Calculated properties

Task: estimate the HSE06 result for an Al atom (bonded to 5 O at 1.77 to 2.10 Å; 2.0 Å into the amorphous Al2O3 from the interface) in a stack of Al2O3 film on the Ge(001) substrate (remark: one small model of the interface).
Answer: ground-state intrinsic atomic orbital (IAO) charge on the aluminum atom 1.33 e

Task: estimate the HSE06 result for an Al atom (bonded to 4 N at 1.83 to 2.29 Å; 2.7 Å from the defect's centre; 1.7 Å into the Al0.25Ga0.75N from the interface at the N face (000-1) of GaN) at an N vacancy (charge +3; 0.9 Å into the GaN from the interface at the N face (000-1) of GaN) in a stack of commensurately strained Al0.25Ga0.75N on (0001) GaN (remark: one small model of the interface; the alloy is an ordered stand-in).
Answer: ground-state intrinsic atomic orbital (IAO) charge on the aluminum atom 1.11 e

Task: estimate the HSE06 result for an Al atom (bonded to 3 N at 1.89 to 1.98 Å and 1 Ga at 2.68 Å; 1.8 Å from the defect's centre; 6.2 Å into the Al0.25Ga0.75N from the interface at the Ga face (0001) of Al0.25Ga0.75N) at an N vacancy (charge -1; 6.1 Å into the Al0.25Ga0.75N from the interface at the N face (000-1) of Al0.25Ga0.75N) in a stack of Al2O3 on (0001) Al0.25Ga0.75N (remark: one small model of the interface; the glass has partly ordered).
Answer: ground-state intrinsic atomic orbital (IAO) charge on the aluminum atom 0.84 e

Task: estimate the HSE06 result for an Al atom (bonded to 6 O at 1.88 to 2.13 Å; 4.5 Å into the amorphous Al2O3 from the interface) in a stack of orthorhombic Hf0.5Zr0.5O2(100)/amorphous Al2O3 stack (remark: one small model of the interface; the alloy is an ordered stand-in).
Answer: ground-state intrinsic atomic orbital (IAO) charge on the aluminum atom 1.28 e

Q: What does HSE06 give for an Al atom (bonded to 3 O at 1.81 to 1.84 Å and 1 Hf at 2.90 Å; 1.6 Å from the defect's centre; 1.2 Å into the amorphous Al2O3 from the interface) at an O vacancy (charge 0; 0.5 Å into the amorphous Al2O3 from the interface) in a stack of a-HfO2 on a-Al2O3 (remark: one small model of the interface)?
A: The ground-state intrinsic atomic orbital (IAO) charge on the aluminum atom is 0.70 e.

Q: What does HSE06 give for an Al atom (bonded to 3 O at 1.70 to 1.86 Å and 1 As at 2.45 Å; 1.3 Å into the amorphous Al2O3 from the interface) in a stack of Al2O3 on (110) In0.5Ga0.5As (remark: one small model of the interface; the alloy is an ordered stand-in)?
A: The ground-state intrinsic atomic orbital (IAO) charge on the aluminum atom is 1.17 e.

Q: What does HSE06 give for an Al atom (bonded to 6 O at 1.82 to 2.28 Å; 3.7 Å into the amorphous Al2O3 from the interface) in a stack of Al2O3 on Si(001) (remark: one small model of the interface)?
A: The ground-state intrinsic atomic orbital (IAO) charge on the aluminum atom is 1.31 e.

Q: What does HSE06 give for an Al atom (bonded to 6 O at 1.85 to 2.04 Å; 2.5 Å into the amorphous Al2O3 from the interface) in a stack of a-Al2O3 on a-InGaZnO4 (remark: one small model of the interface)?
A: The ground-state intrinsic atomic orbital (IAO) charge on the aluminum atom is 1.25 e.

Task: estimate the HSE06 result for an Al atom (bonded to 5 O at 1.80 to 2.10 Å; 4.1 Å from the defect's centre; 3.1 Å into the amorphous Al2O3 from the interface) at an O vacancy with added 2 H (charge +4; 0.3 Å into the amorphous InGaZn4O7 from the interface) in a stack of a-Al2O3 on a-InGaZn4O7 (remark: one small model of the interface; includes a wider rearrangement of the stack; atoms move off their sites; the passivant doesn't stay bonded at the defect).
Answer: ground-state intrinsic atomic orbital (IAO) charge on the aluminum atom 1.33 e

Task: estimate the HSE06 on HSE06+D3(BJ) geometries result for an Al atom (bonded to 4 O at 1.85 to 1.98 Å and 1 Sn at 2.66 Å; 0.6 Å into the amorphous Al2O3 from the interface) in a stack of amorphous Al2O3 on SnO(001) (remark: one small model of the interface).
Answer: ground-state intrinsic atomic orbital (IAO) charge on the aluminum atom 1.04 e

Q: What does HSE06 give for an Al atom (bonded to 5 O at 1.77 to 2.06 Å; 3.4 Å into the amorphous Al2O3 from the interface) in a stack of a-Al2O3 on a-InGa3Zn2O8 (remark: one small model of the interface)?
A: The ground-state intrinsic atomic orbital (IAO) charge on the aluminum atom is 1.32 e.

Task: estimate the HSE06 result for an Al atom (bonded to 5 O at 1.76 to 2.09 Å; 0.3 Å into the amorphous In3GaZn2O8 from the interface) in a stack of amorphous Al2O3 on amorphous In3GaZn2O8 (remark: one small model of the interface).
Answer: ground-state intrinsic atomic orbital (IAO) charge on the aluminum atom 1.27 e

Q: What does HSE06 give for an Al atom (bonded to 3 O at 1.84 to 1.86 Å and 1 Zr at 3.18 Å; 1.6 Å from the defect's centre; 0.2 Å into the amorphous ZrO2 from the interface) at an O vacancy (charge 0; 1.7 Å into the amorphous ZrO2 from the interface) in a stack of a-ZrO2 on a-Al2O3 (remark: one small model of the interface)?
A: The ground-state intrinsic atomic orbital (IAO) charge on the aluminum atom is 0.73 e.

Q: What does HSE06 give for an Al atom (bonded to 4 O at 1.76 to 1.80 Å; 4.5 Å into the amorphous Al2O3 from the interface at the Si face (0001) of 4H-SiC) in a stack of Al2O3/4H-SiC(0001) (remark: one small model of the interface)?
A: The ground-state intrinsic atomic orbital (IAO) charge on the aluminum atom is 1.32 e.

Q: What does HSE06 give for an Al atom (bonded to 4 O at 1.75 to 1.82 Å; 6.2 Å into the amorphous Al2O3 from the interface) in a stack of Al2O3 on In-terminated InP(001) (remark: one small model of the interface)?
A: The ground-state intrinsic atomic orbital (IAO) charge on the aluminum atom is 1.36 e.

Q: What does HSE06 give for an Al atom (bonded to 4 O at 1.69 to 1.81 Å; 1.0 Å into the amorphous SiO2 from the SiO2/Al2O3 interface nearest the channel's lower face) in a stack of Si(001)/SiO2/Al2O3 stack (remark: one small model of the interface)?
A: The ground-state intrinsic atomic orbital (IAO) charge on the aluminum atom is 1.38 e.